At the r2SCAN+rVV10 level, Ni<sub>8</sub>Li<sub>3</sub>Cu (space group P-3m1) shows a density of electronic states g(E) within roughly 0.4 eV on either side of the Fermi level of 0.869 states/eV per atom, a spin polarization near the Fermi level of -65.14 %, a largest atomic spin magnetic moment of 0.658 μB and an energy of mixing ΔE<sub>mix</sub> (reference states: Ni<sub>2</sub>Cu and Ni<sub>2</sub>Li, both in space group P-3m1) of -19.57 meV per atom.

At the r2SCAN+D3(BJ)-ATM level, Y<sub>6</sub>Zn<sub>3</sub>AlGa<sub>2</sub> (space group Immm) (uniaxial [001] strain of +3.6%, laterally clamped) shows a density of electronic states g(E) within roughly 0.4 eV on either side of the Fermi level of 0.569 states/eV per atom, a strain-induced change in total energy of 11.88 meV per atom and a stress along the uniaxial loading direction (positive for tension) of 4.540 GPa.

According to r2SCAN+rVV10, WTlOI<sub>2</sub>Br<sub>2</sub> (space group C2/m) has a density of electronic states g(E) within roughly 0.4 eV on either side of the Fermi level of 0.514 states/eV per atom, an ω<sub>max</sub>(Γ) of the simulation cell of 415.0 cm-1 and an energy of mixing ΔE<sub>mix</sub> (reference states: WTlOBr<sub>4</sub> and WTlOI<sub>4</sub>, both in space group C2/m) of 2.507 meV per atom.

According to DFT (LDA), VCo (space group Cmmm) has a density of electronic states g(E) within roughly 0.4 eV on either side of the Fermi level of 1.212 states/eV per atom.